Calculations on KSn2Cl5(101) (#140) (outermost layer a half layer of Cl, subsurface Cl and Sn) with r2SCAN+rVV10 yield a surface energy of 0.2 J/m².
With r2SCAN, we obtain for Mo5As4(110) (#87) (outermost layer As, subsurface Mo) a surface energy of 1.1 J/m².
With r2SCAN+rVV10, we obtain for the (001) surface of InAlSb2 (P-4m2) (ending in half a plane of In over Sb) a surface energy of 0.8 J/m².
With r2SCAN+rVV10, we obtain for SnSiS3(010) (#14) (outermost layer S, subsurface Sn) a surface energy of 0.3 J/m².
With r2SCAN+rVV10, we obtain for 3R-tantalum carbosulfide(0001) (#166) (outermost layer S, subsurface Ta) a surface energy of 0.2 J/m².
Calculations on ramsdellite titanium(IV) oxide(101) (#62) (outermost layer O, subsurface TiO) with r2SCAN yield a surface energy of 0.7 J/m². Experiment gives TiO2 (rutile, P42/mnm) a mean surface energy of 2.2 J/m² (anhydrous surface).
Calculations on Sr2CaMg(100) (#99) (outermost layer a half layer of SrCa, subsurface SrMg) with r2SCAN yield a surface energy of 0.5 J/m².
With r2SCAN+rVV10, we obtain for TbH2Br(0001) (#166) (outermost layer Br, subsurface Tb) a surface energy of 0.1 J/m².